Simulation summary

RuO2 in P42/mnm, Cl trapped at a vacancy of O, Cl next to 3 Ru and 5 O | RPBE on rescaled r2SCAN geometries (remark: not checked against measurements; run without spin, though r2SCAN would give the crystal moments) | E_b of interstitial Cl to the vacancy (no ZPE, E_b > 0 for attraction): 5.83 eV | E_b(Cl–vacancy) for interstitial Cl (positive = bound, incl. r²SCAN ZPE): 5.83 eV